Simulation summary

formula & space group & method & result \\
\hline
MgFe2 & P63/mmc & r²SCAN & saturation magnetic polarisation Js 1.33 T; Fermi-level spin polarization -21 % \\
BaCu2Ge3O9·H2O & Cmcm & r2SCAN+U & saturation magnetic polarisation Js 0.11 T \\
ScHf2Al3 & Imma & r²SCAN & saturation magnetic polarisation Js 0.060 T; Fermi-level spin polarization 12 % \\
F7 Na3 Np1 & Cm & r²SCAN & saturation magnetic polarisation Js 0.21 T \\
Mn2 O14 Ra1 Si4 Sr2 & C2 & r2SCAN+U & saturation magnetic polarisation Js 0.31 T \\
Ca7 Mn5 O23 Sr1 Ti3 & P1 & r2SCAN+U & saturation magnetic polarisation Js 0.45 T; Fermi-level spin polarization 100 % \\
Ca3Hf3TaN8 & R-3m & r²SCAN & saturation magnetic polarisation Js 0.050 T; Fermi-level spin polarization -50 % \\
ScPaV2O8 & I-4 & r²SCAN & saturation magnetic polarisation Js 0.17 T \\
Ga2 Ir4 Ni1 Zn1 & P4/mmm & r²SCAN & saturation magnetic polarisation Js 0.22 T; Fermi-level spin polarization -37 % \\
Ba1 Mn1 O4 & P2_12_12_1 & r2SCAN+U & saturation magnetic polarisation Js 0.13 T \\
Ca3 Eu1 O1 Sb2 & I4mm & r2SCAN+rVV10 & saturation magnetic polarisation Js 0.45 T; Fermi-level spin polarization 98 % \\
Cl4 F2 Np1 Rb2 & C2/m & r2SCAN+rVV10 & saturation magnetic polarisation Js 0.15 T \\
Br6 Ga1 Na2 Pu1 & R3 & r2SCAN+U & saturation magnetic polarisation Js 0.18 T \\
Co1 Ni3 Pd4 & C2/m & r²SCAN & saturation magnetic polarisation Js 0.68 T; Fermi-level spin polarization -73 % \\
Cr1 Ir9 V2 & P4/mmm & r²SCAN & saturation magnetic polarisation Js 0.13 T; Fermi-level spin polarization 42 % \\
Ag5 Bi2 O6 & P-31m & r²SCAN & saturation magnetic polarisation Js 0.025 T; Fermi-level spin polarization -6 % \\